First-principles data

| Formula | Space group | Functional | Result |
|---|---|---|---|
| cubic Ca6Ge2N | Fm-3m | r2SCAN | C11 89.5 GPa; C12 17.8 GPa; C44 38.1 GPa |
| tetragonal cesium manganese fluoride Cs3MnF5 | I4/mcm | r²SCAN+U | cell volume per atom 22.8 Å^3/atom |
| hexagonal manganese aluminum silicide MnAl6Si2 | P-62m | r2SCAN | bulk modulus K 92 GPa |
| monoclinic C15H19NO4S | P2_1 | HSE06 | calculated direct band gap 5.09 eV; calculated E_gap with SO coupling 5.04 eV |